DFT results

formula  space group  method  longitudinal modulus M passed to AMSET [GPa]
Ba3MgTe2S3  P21, No. 4  strained cells' stresses (r2SCAN+rVV10)  35